{"compound": "Ag2Hg2P2Se3S5", "space_group": "P1", "method": "PBEsol+D3(BJ)", "remark": "doubtful: it includes the strain energy of another functional's geometry", "mixing energy relative to AgHgPS4 and AgHgPSe4 in the Pc structure [meV atom⁻¹]": 0.150}